one adsorbed N atom on the bare (100) surface of TaC by r2SCAN+rVV10 (remark: this method missed its lab check on barriers) → lowest hopping diffusion barrier 1.391 eV
lone Na ad-atom on Au(111) by RPBE (remark: the same calculation in r2SCAN+rVV10 missed its lab check on barriers) → lowest hopping diffusion barrier 0.020 eV
lone Os ad-atom on Ru(10-10) by r2SCAN+rVV10 (remark: this method missed its lab check on barriers; functionals disagree on its spin; the slab's magnetism may be an artefact) → lowest hopping diffusion barrier 0.626 eV, surface migration energy by the hopping mechanism, second easiest direction 1.362 eV
single Mo adatom on monolayer h-BN under 1.5% of biaxial tension by r2SCAN+rVV10 (remark: this method missed its lab check on barriers; a barrier under about 0.01 eV isn't resolved) → lowest hopping diffusion barrier 0.003 eV